Simulation summary

Formula; Space group; Theory; Remark; ΔHf [eV/atom]
NbTaCo₂; P4/mmm, tetragonal; WC; doubtful: it includes the strain energy of another functional's geometry; -0.05
SnGe₅N₈; R-3m, rhombohedral; GGA-PBEsol; doubtful: it includes the strain energy of another functional's geometry; -0.13
In3Ga4As3Sb4; R3m; GGA-PBEsol; doubtful: it includes the strain energy of another functional's geometry; -0.12
Cu5NiSn2; Amm2; PET-OMat-S (machine-learned potential); -; -0.03